Crystal	Space group	Theory	Minimum optical phonon frequency ω_min at the Γ point (imaginary modes negative) [cm-1]
CaMg2NAs	P4/mmm	DFT-PBEsol	-60.27